{"formula": "GdFeSi", "sg": "P4/nmm, #129", "case": "In replacing Si, sublattice concentration 1/8", "xc": "r2SCAN", "remark": "doubtful: it relaxed to a cell whose proportions differ from the given one's by over 8%", "density of states within about 0.4 eV of the Fermi energy [states/eV per atom]": 0.660, "DOS spin polarization near E_F [%]": 12.64, "net spin magnetisation per cell [Bohr magnetons]": 63.3, "max. atomic spin moment m_s [Bohr magnetons]": 7.406}
{"formula": "PdSi2", "sg": "Pnnm, #58", "xc": "HISS", "remark": "doubtful: the k-mesh, or the interpolation on it, may be too coarse", "density of states within about 0.4 eV of the Fermi energy [states/eV per atom]": 0.238}